Task: estimate the r²SCAN+rVV10 result for CuCaSrGe3 [Fmmm, orthorhombic].
Answer: density 5.06 g/cm³, energy above competing phases 1 meV/atom, cohesive energy 4.03 eV/atom and states at Fermi level 0.15 per eV per atom

Task: estimate the B3LYP result for Cd15CaSe16 [Im-3m, cubic].
Answer: density 6.34 g/cm³ and energy above competing phases 225 meV/atom

Q: What does r²SCAN give for Al3Ga [Pm-3m, cubic]?
A: The density is 3.89 g/cm³, the energy above competing phases is 58 meV/atom, the cohesive energy is 3.35 eV/atom and the states at Fermi level is 0.42 per eV per atom.

Q: What does r²SCAN give for Ta3Al [Cmcm]?
A: The density is 13.67 g/cm³, the energy above competing phases is 37 meV/atom, the cohesive energy is 7.01 eV/atom and the states at Fermi level is 0.40 per eV per atom.

Q: What does r²SCAN give for MgSO4 [Cmcm] (no spin)?
A: The density is 3.02 g/cm³ and the cohesive energy is 4.79 eV/atom.
Experimentally, MgSO4 (Cmcm) has a density of 2.93 g/cm³. Experimentally, MgSO4 (phase not stated) has a cohesive energy of 4.668 eV per atom (from formation enthalpy).

Q: What does r²SCAN give for NiWO4 [P2/c]?
A: The density is 8.00 g/cm³ and the energy above competing phases is -60 meV/atom.

Task: estimate the r²SCAN+U result for VMgO2 [I4_1/amd, tetragonal].
Answer: density 4.58 g/cm³ and energy above competing phases 9 meV/atom

Task: estimate the r²SCAN result for Ir2Mg3La4 [P2/m, monoclinic].
Answer: density 6.68 g/cm³, energy above competing phases 36 meV/atom, cohesive energy 4.37 eV/atom and states at Fermi level 0.64 per eV per atom

Task: estimate the r²SCAN+rVV10 result for RuMo7Se16 [P1].
Answer: density 6.81 g/cm³, energy above competing phases 74 meV/atom and cohesive energy 4.48 eV/atom

Q: What does r²SCAN give for Eu2Pr [I4/mmm, tetragonal]?
A: The density is 6.14 g/cm³, the energy above competing phases is 8 meV/atom and the states at Fermi level is 1.29 per eV per atom.

Q: What does r²SCAN give for Cr2Nb2C3 [C2/m, monoclinic]?
A: The density is 6.95 g/cm³, the energy above competing phases is -6 meV/atom, the cohesive energy is 6.47 eV/atom and the states at Fermi level is 0.30 per eV per atom.

Task: estimate the r²SCAN result for L10 CdPt.
Answer: density 15.00 g/cm³, cohesive energy 3.78 eV/atom and states at Fermi level 0.255 per eV per atom

Task: estimate the r²SCAN result for Zr2HfYN4 [R3m, rhombohedral].
Answer: density 8.43 g/cm³, energy above competing phases 25 meV/atom, cohesive energy 7.07 eV/atom and states at Fermi level 0.29 per eV per atom

Task: estimate the r²SCAN+rVV10 result for ZnCu2SiTe2S2 [C2, monoclinic].
Answer: density 5.19 g/cm³ and cohesive energy 3.64 eV/atom

Task: estimate the r²SCAN result for Rh3HoB2 [P6/mmm, hexagonal].
Answer: density 10.56 g/cm³, energy above competing phases -4 meV/atom and states at Fermi level 0.35 per eV per atom

Task: estimate the LDA result for Zr3ZnO [Cmcm].
Answer: density 7.35 g/cm³, energy above competing phases -5 meV/atom and states at Fermi level 0.75 per eV per atom

Q: What does r²SCAN give for anti-Th3P4-type Y4Sb3 (spin polarization neglected)?
A: The density is 6.15 g/cm³, the cohesive energy is 4.62 eV/atom and the states at Fermi level is 1.022 per eV per atom.

Task: estimate the r²SCAN+rVV10 result for InSbTe3 [P2_1/m, monoclinic].
Answer: density 6.36 g/cm³, cohesive energy 2.85 eV/atom and states at Fermi level 0.085 per eV per atom

Q: What does r²SCAN give for Al2MnPu [Cmcm, orthorhombic]?
A: The density is 8.18 g/cm³, the energy above competing phases is 30 meV/atom, the cohesive energy is 3.80 eV/atom and the states at Fermi level is 0.31 per eV per atom.

Task: estimate the r²SCAN result for CuNa2KO2 [I4/mmm, tetragonal].
Answer: density 3.09 g/cm³ and cohesive energy 3.33 eV/atom

Task: estimate the r²SCAN+rVV10 result for AlGa2AsSe3 [Cm, monoclinic].
Answer: density 4.71 g/cm³, energy above competing phases 28 meV/atom and cohesive energy 3.70 eV/atom

Task: estimate the r²SCAN+rVV10 result for SnNi2Gd2 [Immm, orthorhombic].
Answer: density 9.16 g/cm³, energy above competing phases 27 meV/atom, cohesive energy 4.94 eV/atom and states at Fermi level 0.61 per eV per atom

Task: estimate the r²SCAN result for HgRuSc2 [P4/mmm, tetragonal].
Answer: density 8.62 g/cm³, energy above competing phases -24 meV/atom, cohesive energy 4.32 eV/atom and states at Fermi level 0.46 per eV per atom

Task: estimate the r²SCAN result for Pd12La [I4/mmm, tetragonal].
Answer: density 10.91 g/cm³, energy above competing phases 27 meV/atom, cohesive energy 4.33 eV/atom and states at Fermi level 1.31 per eV per atom